DFT results

r2SCAN with semicore states predicts that an O atom (bonded to 2 In and 1 Zn at 1.91 to 2.18 Å) in low-density amorphous structure of InGaZnO4 at 4.75 grams per cubic centimetre (defect-free, quenched sample 3) (remark: such values missed their lab check; a learned potential made the glass; the sign means little, as η is near 1) has a NQCC C_Q for ¹⁷O of -3.24 MHz. r2SCAN predicts that an O atom (bonded to 3 In and 1 Zn at 2.00 to 2.26 Å) in amorphous mixed oxide of indium, gallium and zinc in the atomic proportions 2:1:1 (defect-free, quenched sample 3) (remark: such values missed their lab check; a learned potential made the glass) has a NQCC C_Q for ¹⁷O of 3.20 MHz and an asymmetry η_Q of the quadrupole coupling tensor of 0.88. r2SCAN predicts that an O atom (bonded to 4 In; 2.71 Å from the defect) at an O vacancy (charge +2; the missing O was bonded to 4 In; nearest metals In at 1.9 Å, In at 2.3 Å, In at 2.6 Å, In at 2.8 Å and In at 3.0 Å) in amorphous In2O3 (remark: such values missed their lab check; a learned potential made the glass) has a NQCC C_Q for ¹⁷O of 3.24 MHz and an asymmetry η_Q of the quadrupole coupling tensor of 0.52.